Computed values

With r2SCAN+U, we obtain for V5O12 (P1) a bulk modulus K of 88 GPa.

With r2SCAN+rVV10, we obtain for Ca4AsI5 (C2/m) an As 4s orbital occupancy per atom of 1.8, a band center ε_4s − E_VBM of occupied As states of -8.90 eV, an As 4p orbital occupancy per atom of 5.1, a band center ε_4p − E_VBM of occupied As states of -0.65 eV, an I 5p orbital occupancy per atom of 5.7 and a band center ε_5p − E_VBM of occupied I states of -2.67 eV.

Calculations on Ir2MgLaGe2 (P-3m1) with r²SCAN yield an abs(CQ) for Mg of 3.44 MHz, a highest nuclear quadrupole resonance frequency of magnesium of 1.03 MHz, a Vzz at the Ge nucleus of 10.6 ×10²¹ V/m², a Ge quadrupolar asymmetry parameter ηQ of 0.00, an abs(CQ) for Ge of 50.0 MHz and a highest nuclear quadrupole resonance frequency of germanium of 8.34 MHz.

Calculations on AuNa3S2 (R-3c) with r2SCAN + SOC yield a hole-band spin splitting of 0.00 meV, a k-linear spin-splitting coefficient of the valence band of 0.00 eV Å, a spin splitting ΔCB of 0.00 meV and a spin-splitting parameter α of the conduction band of 0.00 eV Å.

With HSE06, we obtain for FeY7Cl12 (R-3) a maximum absolute local magnetic moment on Fe (atomic-sphere integration) of 1.29 μB and a maximum absolute local magnetic moment on Y (atomic-sphere integration) of 0.12 μB.

Calculations on RbVCl5 (Imm2) with r2SCAN+U+rVV10 yield a volume per atom of 34 Å³ per atom.

Calculations on NiAs-type CrSe (P63/mmc) with r²SCAN yield a DOS at EF of 0.32 per eV per atom.

With r²SCAN, we obtain for In2CuSeS3 (P1) a ratio of bulk modulus to shear modulus of 3.05, a longitudinal sound velocity of 3.39 km s⁻¹, a speed of sound (transverse waves) of 1.62 km s⁻¹, a mean sound velocity vm of 1.82 km s⁻¹, a Debye temp. of 187 K and a lower limit of lattice thermal conductivity of 0.44 W m⁻¹ K⁻¹.

With HSE06, we obtain for GaAgBa2S4 (P2_1/c) a calculated VBM–CBM gap of 3.0 eV.

Calculations on GaSc5Si2 (I4/mcm) with r²SCAN yield a magnetic polarization J of 0.025 T and a spin polarization ratio at the Fermi level of -19 %.

Calculations on Pt8La3Sr (R3m) with r²SCAN yield a formation enthalpy of -1.1 eV/atom.

With r²SCAN, we obtain for Nb5AmK4O15 (C2/m) an Am 6d PDOS at EF (states/eV/Am atom) of 0.018, an Am 5f PDOS at EF (states/eV/Am atom) of 0.99, a Nb 4d PDOS at EF (states/eV/Nb atom) of 0.65 and an O 2p PDOS at EF (states/eV/O atom) of 0.021.

Calculations on CdAt2 (R-3m) with r2SCAN+rVV10 yield an ab-plane hole mass of 0.86 m₀ and an effective hole mass along the crystallographic c axis of 0.89 m₀.

With r2SCAN+rVV10, we obtain for BiCa4SbS (Cmcm) an average electron effective mass of 0.37 m₀.

With r²SCAN, we obtain for Zn5Rh2Ca5 (C2/m) a Vzz at the Rh nucleus of 4.28 ×10²¹ V/m² and a Rh quadrupolar asymmetry parameter ηQ of 0.47.

With r2SCAN+rVV10, we obtain for U3ThCs3Se8 (R-3m) a Cs 5p orbital occupancy per atom of 6.0, an EF-referenced center of mass of the occupied Cs 5p partial DOS of -10.15 eV, a Th 6d orbital occupancy per atom of 2.3, a Th 5f orbital occupancy per atom of 0.6, an EF-referenced center of mass of the occupied Th 5f partial DOS of -2.91 eV and a U 6d orbital occupancy per atom of 2.0.